{"formula": "amorphous InGaZnO4 generated with a cooling rate of 3 K/ps", "case": "Zn atom (bonded to 5 O; 2.53 Å from the defect) at interstitial H (charge -1; as H on metal; nearest metals Ga at 1.6 Å, Zn at 1.8 Å, Zn at 2.5 Å, Ga at 2.6 Å and Zn at 2.7 Å)", "xc": "r2SCAN meta-GGA", "remark": "such values missed their lab check; a learned potential made the glass; usually not the lowest form at this charge", "⁶⁷Zn quadrupole coupling constant (C_Q) [MHz]": 17.1, "ηQ": 0.52}